First-principles data

r2SCAN meta-GGA run on Ba2SnAs2Se6 in P-3, trigonal finished: magnetic moment per atom = 0.00 μB per atom
r2SCAN+U+rVV10 run on BaCdCo2O5 in P4/mmm, tetragonal finished: magnetic moment per atom = 0.00 μB per atom
r2SCAN+rVV10 run on CsSnF5 in P4/mmm, tetragonal finished: magnetic moment per atom = 0.00 μB per atom
r2SCAN meta-GGA run on PdTlPb6 in P4bm finished: magnetic moment per atom = 0.00 μB per atom
r2SCAN meta-GGA run on Ra2YInO5 in Ima2, orthorhombic finished: magnetic moment per atom = 0.00 μB per atom
r2SCAN meta-GGA run on La3Mg2SbO9 in P-3c1, trigonal finished: magnetic moment per atom = 0.00 μB per atom
r2SCAN meta-GGA run on SrHfO3 in Im-3, cubic finished: magnetic moment per atom = 0.00 μB per atom
r2SCAN+D4 run on Li2PtI4 in Cmcm, orthorhombic finished: magnetic moment per atom = 0.00 μB per atom
r2SCAN meta-GGA run on Sr8Mn2As2O7 in R-3m, rhombohedral finished: magnetic moment per atom = 0.00 μB per atom
r2SCANh run on BaTeO3 in P21/m finished: magnetic moment per atom = 0.00 μB per atom
r2SCAN meta-GGA run on MgZr3Sb5 in P63/mcm, hexagonal finished: magnetic moment per atom = 0.00 μB per atom
DFT (PBE) run on ZrO2 in Pbcn finished: magnetic moment per atom = 0.00 μB per atom
HSE06 hybrid DFT run on CdInAlTe4 in P3m1, trigonal finished: magnetic moment per atom = 0.00 μB per atom
DFT (PBE) run on Ti5S8 in C2/m finished: magnetic moment per atom = 0.00 μB per atom
DFT (PBE) run on LiSbO3 in Pnna, orthorhombic finished: magnetic moment per atom = 0.00 μB per atom
r2SCAN+D4 run on BiAsTe3 in C2/m, monoclinic finished: magnetic moment per atom = 0.00 μB per atom
DFT (PBE) run on BaLa2CuO5 in P4/mbm finished: magnetic moment per atom = 0.11 μB per atom; vs experimental value: saturation moment per atom = 0.95 μB (La 422-phase, tetragonal P4/mbm, per Cu atom)
DFT-LDA run on Ba2SrSnN in R-3m, rhombohedral finished: magnetic moment per atom = 0.00 μB per atom
r2SCAN meta-GGA run on Cs2Zr5Xe3S10 in C2/m, monoclinic finished: magnetic moment per atom = 0.00 μB per atom
r2SCAN meta-GGA run on Rh2InPb2 in P63/mmc, hexagonal finished: magnetic moment per atom = 0.00 μB per atom
HSE06 hybrid DFT run on ordered K1.25Na0.75O in P-42m, tetragonal finished: magnetic moment per atom = 0.00 μB per atom
r2SCAN+rVV10 run on Na2MnCl6 in R-3, rhombohedral finished: magnetic moment per atom = 0.33 μB per atom
HSE06 hybrid DFT run on Cu3SbSe4 in I-42m, tetragonal finished: magnetic moment per atom = 0.00 μB per atom
r2SCAN+rVV10 run on Ca3Pd4B4C3 in I4/mmm, tetragonal finished: magnetic moment per atom = 0.00 μB per atom